## alpha-cristobalite SiO₂ (101) surface, single silanol coverage 4.9 /nm², reaction O-Hf(MeCp)2(OMe)* + O3 → O-Hf(MeCp)(OMe)(MeCpO3)* (oxidant's insertion; following O-H* + Hf(MeCp)2Me(OMe) → O-Hf(MeCp)2(OMe)* + CH4; the grafted Hf is bonded to one O of the surface), 1.63 nm² cell
r²SCAN+rVV10 results
r(C-O) of the shorter of the two newly formed bonds in the final state: 1.45 Å
length of the longer of the two newly formed C–O bonds in the product: 1.46 Å